Simulation summary

Compound & Symmetry & Case & Theory & Remark & Result \\
\hline
Ca(HSeO3)2·H2O & P-1, #2 & CB electrons & r2SCAN+SOC & - & Seebeck coefficient at 300 K (doping 1e+18 per cm³) -596 μV/K; Seebeck coefficient at 300 K (doping 1e+19 per cm³) -398 μV/K; Seebeck coefficient at 300 K (doping 1e+20 per cm³) -205 μV/K; Seebeck coefficient at 300 K (doping 1e+21 per cm³) -57 μV/K \\
CsBO2 & R-3c, #167 & hole carriers & r2SCAN+SOC & The holes are so heavy that they may hop rather than move in bands, which the calculation assumes & Seebeck coefficient at 300 K (doping 1e+18 per cm³) 766 μV/K; Seebeck coefficient at 300 K (doping 1e+19 per cm³) 568 μV/K; Seebeck coefficient at 300 K (doping 1e+20 per cm³) 370 μV/K; Seebeck coefficient at 300 K (doping 1e+21 per cm³) 171 μV/K \\
Na8SnSi6O18 & R-3m, #166 & hole carriers & HSE06+SOC & The holes are so heavy that they may hop rather than move in bands, which the calculation assumes & Seebeck coefficient at 300 K (doping 1e+18 per cm³) 795 μV/K; Seebeck coefficient at 300 K (doping 1e+19 per cm³) 596 μV/K; Seebeck coefficient at 300 K (doping 1e+20 per cm³) 399 μV/K; Seebeck coefficient at 300 K (doping 1e+21 per cm³) 204 μV/K \\
Li4Be3(PO4)3Cl sodalite & - & CB electrons & HSE06+SOC & - & Seebeck coefficient at 300 K (doping 1e+18 per cm³) -418 μV/K; Seebeck coefficient at 300 K (doping 1e+19 per cm³) -226 μV/K; Seebeck coefficient at 300 K (doping 1e+20 per cm³) -75 μV/K \\